Calculated properties

Formula & Symmetry & System & Method & Remark & Maximum local spin moment [Bohr magnetons] \\
\hline
Te$_6$Se$_{17}$IO$_6$ & P1, #1 & - & DFT-r2SCAN & - & 0.269 \\
(11$\bar{2}$0) CsInVCl$_6$ surface & P312, #149 & 9.8 Å film & DFT-r2SCAN & not the ground state; doubtful: the cell's symmetry or starting geometry may have kept it from a lower structure & 2.453 \\
NpO$_2$F$_2$ & R$\bar{3}$m, #166 & - & rVV10 & - & 0.785 \\
V$_2$MoMn & - & thin film exposing the (110) face, about 8 Å thick, with Fe for the outermost Mn & DFT-PBEsol & doubtful & 0.964 \\
Tl$_2$MnCl$_2$Br$_4$ & I4/mmm, #139 & neutral chlorine self-interstitial, 36-atom cell & r2SCAN+rVV10 & - & 3.110 \\
Zr3GeO8 & I-42m & Re substituting for Ge, 1 in 4 & DD-r2SCANH & doubtful: differences from other cells or methods may come from unequal k-meshes, smearings or other settings & 0.556 \\
Cs$_2$TlVF$_6$ & - & thin film exposing the (110) face, about 13 Å thick, with H for the outermost F & DFT-r2SCAN & doubtful: the cell isn't fully relaxed & 1.635 \\
MgMnPd$_6$ & I4mm, #107 & neutral manganese antisite on the magnesium site, 32-atom cell & DFT-HSE06 & - & 4.497 \\
CrAs$_2$ & Pnn2, #34 & - & SCAN+rVV10 & - & 2.592 \\
BeY3CrS7 & P63 & - & r2SCAN+rVV10 & not the ground state & 2.831 \\
KIrF6 & R-3m & (11-20) surface, 7.6 Å film & DFT-HSE06 & - & 1.109 \\
Cr2O3 & - & (010) film, about 8 Å thick, with Al for the outermost Cr & DFT-PBEsol & - & 2.382 \\